Computed values

optB88-vdW run on Zr2MoCu (space group Fm-3m) finished: near-Fermi-level density of states (DOS, window half-width ≈ 0.2 eV) = 0.737 states/eV per atom, average Fermi velocity = 4.158 10⁵ m/s
HSE06 run on intermetallic Y2AgSn (space group Fm-3m, cubic) finished: near-Fermi-level density of states (DOS, window half-width ≈ 0.2 eV) = 0.568 states/eV per atom, average Fermi velocity = 3.934 10⁵ m/s
optB86b-vdW run on intermetallic ZrRuSn (space group P-62m, hexagonal), at the lattice parameters of ZrRuAl finished: near-Fermi-level density of states (DOS, window half-width ≈ 0.2 eV) = 0.618 states/eV per atom, spin polarization near EF = 5.44 %, highest spin moment of any atom = 0.289 Bohr magnetons
HSE06 run on intermetallic DySc4 (space group I4/mmm, tetragonal) finished: near-Fermi-level density of states (DOS, window half-width ≈ 0.2 eV) = 0.808 states/eV per atom, spin polarization near EF = 32.78 %, highest spin moment of any atom = 5.556 Bohr magnetons
r2SCAN run on Mg3ZnN (magnesium zinc nitride) (space group Pm-3m, cubic) finished: near-Fermi-level density of states (DOS, window half-width ≈ 0.2 eV) = 0.301 states/eV per atom, direction-averaged Drude plasma frequency = 4.648 eV, directionally averaged resistivity–mean free path product = 16.55 10⁻¹⁶ Ω m²
r2SCAN run on orthorhombic palladium monosilicide finished: near-Fermi-level density of states (DOS, window half-width ≈ 0.2 eV) = 0.265 states/eV per atom
OFR2 run on HfNbSi (hafnium niobium silicide) (space group Ima2, orthorhombic) finished: near-Fermi-level density of states (DOS, window half-width ≈ 0.2 eV) = 0.573 states/eV per atom
vdW-DF2 run on AuYTe2 (gold yttrium telluride) (space group R3m, rhombohedral) finished: near-Fermi-level density of states (DOS, window half-width ≈ 0.2 eV) = 0.127 states/eV per atom
r2SCAN+SOC run on Mo7Ge (molybdenum germanide) (space group Pm-3, cubic) finished: near-Fermi-level density of states (DOS, window half-width ≈ 0.2 eV) = 0.734 states/eV per atom
PBEsol run on Cu2CdGeSeTe3 (space group Cm, monoclinic), (001) in-plane biaxial strain of +1.5%, no out-of-plane cell relaxation finished: near-Fermi-level density of states (DOS, window half-width ≈ 0.2 eV) = 0.065 states/eV per atom, E(ε) − E(0) = 4.438 meV atom⁻¹, average of the two in-plane principal stresses (tension taken as positive) = 1.717 GPa
r2SCAN run on Au6SnSb (space group Fm-3m) finished: near-Fermi-level density of states (DOS, window half-width ≈ 0.2 eV) = 0.324 states/eV per atom
HSE06 run on intermetallic WRuIrRh (space group Pmmm, orthorhombic), at the lattice parameters of WRuIrCo finished: near-Fermi-level density of states (DOS, window half-width ≈ 0.2 eV) = 0.283 states/eV per atom, average Fermi velocity = 7.927 10⁵ m/s
HISS run on YAlSi2 (yttrium aluminum silicide) (space group P-3m1, trigonal) (remark: doubtful) finished: near-Fermi-level density of states (DOS, window half-width ≈ 0.2 eV) = 0.264 states/eV per atom
PBEsol run on W3VC2Si2 (space group P3m1) finished: near-Fermi-level density of states (DOS, window half-width ≈ 0.2 eV) = 0.558 states/eV per atom, modulus of rigidity (Hill average) = 104.8 GPa, Hill Young's modulus EH = 275.6 GPa, second-order elastic constant C11 = 341.3 GPa, second-order elastic constant C12 = 159.0 GPa, second-order elastic constant C13 = 227.0 GPa
HSE06 run on intermetallic Sc4Cu3 (space group R-3m, rhombohedral) finished: near-Fermi-level density of states (DOS, window half-width ≈ 0.2 eV) = 0.668 states/eV per atom
LDA run on A15 vanadium-gallium, +3% biaxial strain parallel to (001) finished: near-Fermi-level density of states (DOS, window half-width ≈ 0.2 eV) = 1.461 states/eV per atom, E(ε) − E(0) = 9.987 meV atom⁻¹, average of the two in-plane principal stresses (tension taken as positive) = 6.326 GPa
LDA run on intermetallic PtAg3 (space group Pm-3m, cubic) finished: near-Fermi-level density of states (DOS, window half-width ≈ 0.2 eV) = 0.342 states/eV per atom, average Fermi velocity = 8.391 10⁵ m/s
r2SCAN+SOC run on SrPdAuSi2 (space group I-4m2), +1.2% uniaxial strain along [110] finished: near-Fermi-level density of states (DOS, window half-width ≈ 0.2 eV) = 0.412 states/eV per atom, E(ε) − E(0) = 0.693 meV atom⁻¹, uniaxial stress (tension positive) = 0.988 GPa
PBEsol run on intermetallic BaPtSn3 (space group I4mm, tetragonal) finished: near-Fermi-level density of states (DOS, window half-width ≈ 0.2 eV) = 0.337 states/eV per atom, direction-averaged Drude plasma frequency = 4.227 eV, ωp (basal plane) = 4.470 eV, intraband plasma frequency ωp (E ∥ c) = 3.692 eV, directionally averaged resistivity–mean free path product = 21.03 10⁻¹⁶ Ω m², ab-plane ρ × λ = 19.30 10⁻¹⁶ Ω m²
HSE06 run on InGaNBi (space group Pm, monoclinic) finished: near-Fermi-level density of states (DOS, window half-width ≈ 0.2 eV) = 0.190 states/eV per atom
MS1 run on TaTiCN (space group P-6m2, hexagonal), at the lattice parameters of TaWCN finished: near-Fermi-level density of states (DOS, window half-width ≈ 0.2 eV) = 0.692 states/eV per atom
LDA run on ZrTiSi (zirconium titanium silicide) (space group I4/mmm, tetragonal), -1.2% biaxial strain parallel to (001) finished: near-Fermi-level density of states (DOS, window half-width ≈ 0.2 eV) = 0.769 states/eV per atom, E(ε) − E(0) = 4.715 meV atom⁻¹, average of the two in-plane principal stresses (tension taken as positive) = -3.854 GPa
HSE12 run on ZrPdGeSi (space group Pmn2_1, orthorhombic) finished: near-Fermi-level density of states (DOS, window half-width ≈ 0.2 eV) = 0.143 states/eV per atom
optB88-vdW run on intermetallic RuPt (space group P4/mmm, tetragonal), applied [100]–[001] shear of +5.4% finished: near-Fermi-level density of states (DOS, window half-width ≈ 0.2 eV) = 1.475 states/eV per atom, average Fermi velocity = 4.431 10⁵ m/s, E(ε) − E(0) = 26.04 meV atom⁻¹, σ_shear = 10.15 GPa